Calculations on BeMgO2 (I-42d) with DD-r2SCANH yield a theoretical Eg^dir of 8.264 eV.